Within HSE06, Au substituting for Ag (site 3 of 3) in Ag3Cu [P4/nmm] (1 in 24) is found to have a substitution energy of -0.29 eV.
A slab cut parallel to the (010) plane of Zr3Fe2Si4 (roughly 8 angstroms thick, using the ordered phase's crystallographic axes, outermost iron atoms replaced by manganese) was studied in PBEsol, where its density of states within about 0.2 eV of the Fermi energy equals 0.646 states/eV per atom, its spin polarization near EF equals -14.54 % and its maximum atom-resolved spin moment equals 2.970 μB.